DFT results

[optB88-vdW] 2H-WSSe: atomic volume = 19.8 Å³ per atom
[MACE-MPA-0 (machine-learned potential)] GaLu3O6 (Cm): atomic volume = 13.6 Å³ per atom
[optB88-vdW] α-AgGaO2 (R-3m): elastic tensor component C33 = 394.5 GPa, elastic tensor component C44 = 13.97 GPa, Poisson's ratio from the Hill-averaged bulk and shear moduli = 0.355
[GLLB-SC] YGe2SbTe5 (P3m1): computed band gap = 0.85 eV
[LDA+U] SnSrHfTiO6 (Pmm2) (remark: doubtful): electron effective mass m* = 0.81 m₀
[HSE06@PBE] ZrPtS2Se2, sheet, -0.75% biaxial strain in its plane: computed band gap = 1.20 eV
[SCAN] KLiBi2O6 (R32), -3% [1-100] uniaxial strain, lateral dimensions fixed: computed band gap = 0.36 eV
[DFT-PBE] TiGeSi (C2/c), +2% uniaxial strain along [001]: mean density of states in a window of roughly ±0.2 eV centred on EF = 0.391 states/eV per atom, energy difference ΔE with respect to the unstrained lattice = 4.994 meV/atom, uniaxial stress (tension positive) = 5.266 GPa